Calculated properties

[PBEsol on HSE06 geometries] InGaZnO4 in P2/m, interstitial O, Ga and Zn ordered in rows, charge +1, spin 1/2, about Cs symmetry (remark: the state is in doubt): total spin population on the Ga atoms = 0.00 electrons, total spin population on the In atoms = 0.01 electrons, total spin population on the O atoms = 0.98 electrons, total spin population on the Zn atoms = 0.01 electrons
[PBEsol on HSE06 geometries] alpha-gallium(III) nitride, germanium at the nitrogen position (GeN), charge state +2, total spin 3/2, approximate point group C3v: total spin population on the Ga atoms = 0.62 electrons, total spin population on the Ge atoms = 1.13 electrons, total spin population on the N atoms = 1.25 electrons
[DFT-HSE06] β-Ga2O3 in C2/m, P on O's site, charge 0, spin 1/2, on the O site with 3 Ga at a mean 1.91 Å, about Cs symmetry (remark: this charge is never the stable one): total spin population on the Ga atoms = 0.08 electrons, total spin population on the O atoms = 0.26 electrons, total spin population on the P atoms = 0.67 electrons